DFT results

Crystal & Space group & Theory & Remark & Result \\
\hline
Cu$_6$SnO$_8$ & Fm$\bar{3}$m, No. 225 & r2SCAN+U & - & maximum local magnetic moment 0.62 μ_B; spontaneous magnetization 0.00 T; ferromagnetic stabilization energy relative to the lowest competing magnetic order -48 meV per magnetic atom \\
Th2Fe2In & P-6m2 & DFT-r2SCAN & - & maximum local magnetic moment 1.51 μ_B; spontaneous magnetization 0.00 T; magnitude of the spin polarisation of the Fermi-level density of states 0.00 %; ferromagnetic stabilization energy relative to the lowest competing magnetic order -5.1 meV per magnetic atom \\
MnTi$_2$Se$_6$ & P$\bar{3}$1m, No. 162 & rev-vdW-DF2 & the magnetic order is undecided & maximum local magnetic moment 2.71 μ_B; spontaneous magnetization 0.17 T; magnitude of the spin polarisation of the Fermi-level density of states 51 %; ferromagnetic stabilization energy relative to the lowest competing magnetic order -1 meV per magnetic atom \\
CrMo$_2$O$_6$ & Pnnm, No. 58 & r2SCAN+U & - & maximum local magnetic moment 2.45 μ_B; spontaneous magnetization 0.71 T; magnitude of the spin polarisation of the Fermi-level density of states 100 %; ferromagnetic stabilization energy relative to the lowest competing magnetic order 15 meV per magnetic atom \\
VSbS$_3$ & Pnma, No. 62 & r2SCAN+rVV10 & - & maximum local magnetic moment 1.69 μ_B; spontaneous magnetization 0.23 T; ferromagnetic stabilization energy relative to the lowest competing magnetic order 2.4 meV per magnetic atom \\
GaTiO3 & C2/m & r2SCAN+U & - & maximum local magnetic moment 0.69 μ_B; spontaneous magnetization 0.00 T; ferromagnetic stabilization energy relative to the lowest competing magnetic order -30 meV per magnetic atom \\
TiWSn2 & P21/m & DFT-r2SCAN & - & maximum local magnetic moment 0.57 μ_B; spontaneous magnetization 0.00 T; magnitude of the spin polarisation of the Fermi-level density of states 0.00 %; ferromagnetic stabilization energy relative to the lowest competing magnetic order -5 meV per magnetic atom \\
AgNi$_3$Fe$_2$O$_4$(BO$_3$)$_2$ & Pbam, No. 55 & DFT-HSE06 & - & maximum local magnetic moment 4.04 μ_B; spontaneous magnetization 0.00 T; ferromagnetic stabilization energy relative to the lowest competing magnetic order -44 meV per magnetic atom \\
Zr2TiCo3NiSn3 & P3m1 & DFT-PBEsol & the magnetic order is undecided & maximum local magnetic moment 0.70 μ_B; spontaneous magnetization 0.07 T; magnitude of the spin polarisation of the Fermi-level density of states 100 %; ferromagnetic stabilization energy relative to the lowest competing magnetic order 3 meV per magnetic atom \\
VO & R$\bar{3}$m, No. 166 & DFT-HSE06 & - & maximum local magnetic moment 2.12 μ_B; spontaneous magnetization 0.00 T \\
YCoC & P4/mmm, No. 123 & DFT-r2SCAN & - & maximum local magnetic moment 1.27 μ_B; spontaneous magnetization 0.00 T; magnitude of the spin polarisation of the Fermi-level density of states 0.00 %; ferromagnetic stabilization energy relative to the lowest competing magnetic order -56 meV per magnetic atom \\
KSr5Ti4V2N12 & P4mm & DFT-r2SCAN & - & maximum local magnetic moment 0.41 μ_B; ferromagnetic stabilization energy relative to the lowest competing magnetic order -43 meV per magnetic atom \\
Sc$_5$MgSi & P2/m, No. 10 & DFT-r2SCAN & - & maximum local magnetic moment 0.52 μ_B; spontaneous magnetization 0.00 T; magnitude of the spin polarisation of the Fermi-level density of states 0.00 %; ferromagnetic stabilization energy relative to the lowest competing magnetic order -20 meV per magnetic atom \\
Sr8Ni4O15 & C2/m & DFT-r2SCAN & the magnetic order is undecided & maximum local magnetic moment 0.79 μ_B; spontaneous magnetization 0.08 T; magnitude of the spin polarisation of the Fermi-level density of states 61 %; ferromagnetic stabilization energy relative to the lowest competing magnetic order 0.0 meV per magnetic atom \\
PaVN3 & Pnma & DFT-r2SCAN & - & maximum local magnetic moment 0.47 μ_B; spontaneous magnetization 0.00 T; magnitude of the spin polarisation of the Fermi-level density of states 0.00 %; ferromagnetic stabilization energy relative to the lowest competing magnetic order -8.5 meV per magnetic atom \\
Zn$_3$NiS$_5$ & Pmn2$_1$, No. 31 & r2SCAN+rVV10 & - & maximum local magnetic moment 1.35 μ_B; spontaneous magnetization 0.00 T; ferromagnetic stabilization energy relative to the lowest competing magnetic order -151 meV per magnetic atom \\
Ti3Cu3Sb4 & R-3m & r2SCAN+rVV10 & the magnetic order is undecided & maximum local magnetic moment 0.43 μ_B; spontaneous magnetization 0.00 T; magnitude of the spin polarisation of the Fermi-level density of states 0.00 %; ferromagnetic stabilization energy relative to the lowest competing magnetic order -1 meV per magnetic atom \\
RuTa$_2$O$_7$ & Pnma, No. 62 & r2SCAN+rVV10 & - & maximum local magnetic moment 1.00 μ_B; spontaneous magnetization 0.00 T; ferromagnetic stabilization energy relative to the lowest competing magnetic order -169 meV per magnetic atom \\
BaMoO3 & Pn-3 & DFT-r2SCAN & - & maximum local magnetic moment 0.38 μ_B; spontaneous magnetization 0.12 T; magnitude of the spin polarisation of the Fermi-level density of states 8 %; ferromagnetic stabilization energy relative to the lowest competing magnetic order 5 meV per magnetic atom \\
K$_3$Cu$_2$F$_9$ & R$\bar{3}$c, No. 167 & DFT-r2SCAN & - & maximum local magnetic moment 1.17 μ_B; spontaneous magnetization 0.00 T; ferromagnetic stabilization energy relative to the lowest competing magnetic order -2 meV per magnetic atom \\
FeCo$_3$ & Fm$\bar{3}$m, No. 225 & DFT-r2SCAN & - & maximum local magnetic moment 2.94 μ_B; spontaneous magnetization 2.24 T; magnitude of the spin polarisation of the Fermi-level density of states 71 %; ferromagnetic stabilization energy relative to the lowest competing magnetic order 290 meV per magnetic atom \\
Mg$_2$CrO$_4$ & Pbcm, No. 57 & DFT-r2SCAN & - & maximum local magnetic moment 1.35 μ_B; spontaneous magnetization 0.00 T \\
GdBiO$_3$ & P2$_1$/m, No. 11 & DFT-r2SCAN & - & maximum local magnetic moment 6.87 μ_B; spontaneous magnetization 0.00 T; ferromagnetic stabilization energy relative to the lowest competing magnetic order -3 meV per magnetic atom \\
Fe$_2$Au$_5$As$_3$ & Cmc2$_1$, No. 36 & r2SCAN+rVV10 & - & maximum local magnetic moment 2.90 μ_B; spontaneous magnetization 0.00 T; magnitude of the spin polarisation of the Fermi-level density of states 0.00 %; ferromagnetic stabilization energy relative to the lowest competing magnetic order -36 meV per magnetic atom \\
AuCrF$_7$ & P$\bar{1}$, No. 2 & r2SCAN+U+rVV10 & - & maximum local magnetic moment 1.54 μ_B; spontaneous magnetization 0.00 T; ferromagnetic stabilization energy relative to the lowest competing magnetic order -1 meV per magnetic atom \\
V$_8$WGe & C2/m, No. 12 & DFT-r2SCAN & - & maximum local magnetic moment 0.95 μ_B; spontaneous magnetization 0.00 T; magnitude of the spin polarisation of the Fermi-level density of states 0.00 %; ferromagnetic stabilization energy relative to the lowest competing magnetic order -5 meV per magnetic atom \\
Zr3Mo2Co2Si2 & R-3m & DFT-r2SCAN & the magnetic order is undecided & maximum local magnetic moment 0.44 μ_B; spontaneous magnetization 0.00 T; magnitude of the spin polarisation of the Fermi-level density of states 0.00 %; ferromagnetic stabilization energy relative to the lowest competing magnetic order -2 meV per magnetic atom \\
Cu$_3$SiO$_5$ & I$\bar{4}$2m, No. 121 & DFT-r2SCAN & - & maximum local magnetic moment 0.63 μ_B; spontaneous magnetization 0.00 T; ferromagnetic stabilization energy relative to the lowest competing magnetic order -39 meV per magnetic atom \\
CoNiPd$_4$Si$_3$ & Amm2, No. 38 & DFT-PBEsol & the magnetic order is undecided & maximum local magnetic moment 0.56 μ_B; spontaneous magnetization 0.06 T; magnitude of the spin polarisation of the Fermi-level density of states 42 %; ferromagnetic stabilization energy relative to the lowest competing magnetic order 1 meV per magnetic atom \\
TiRu$_2$O$_6$ & P4$_2$/mnm, No. 136 & DFT-r2SCAN & - & maximum local magnetic moment 0.97 μ_B; spontaneous magnetization 0.00 T; ferromagnetic stabilization energy relative to the lowest competing magnetic order -161 meV per magnetic atom \\
Mn2NF & P4/nmm & DFT-r2SCAN & - & maximum local magnetic moment 3.68 μ_B; spontaneous magnetization 0.00 T; magnitude of the spin polarisation of the Fermi-level density of states 0.00 % \\
Bi$_2$FePdO$_6$ & P$\bar{1}$, No. 2 & r2SCAN+U+rVV10 & - & maximum local magnetic moment 3.84 μ_B; spontaneous magnetization 0.00 T; ferromagnetic stabilization energy relative to the lowest competing magnetic order -99 meV per magnetic atom \\